Simulation summary

SmRh<sub>3</sub>C (No. 221) by r2SCAN meta-GGA -> formation energy from the elements -0.50 eV/atom
La<sub>2</sub>SbO (No. 129) by r2SCAN+rVV10 -> formation energy from the elements -2.37 eV/atom
strontium indate (SrIn<sub>2</sub>O<sub>4</sub>) (No. 227) by r2SCAN meta-GGA -> formation energy from the elements -2.18 eV/atom
MgCd3S4 (I-42m) by r2SCAN+rVV10 -> formation energy from the elements -1.00 eV/atom
Y<sub>3</sub>Ti<sub>2</sub>N<sub>4</sub> (No. 12) by r2SCAN meta-GGA -> formation energy from the elements -1.72 eV/atom
AgScO<sub>2</sub> (No. 194) by r2SCAN meta-GGA -> formation energy from the elements -2.50 eV/atom
Mg<sub>2</sub>HgCdTe<sub>4</sub> (No. 121) by r2SCAN+rVV10 -> formation energy from the elements -0.68 eV/atom
Ba<sub>2</sub>Mg<sub>6</sub>Pb<sub>3</sub> (No. 189) by r2SCAN meta-GGA -> formation energy from the elements -0.38 eV/atom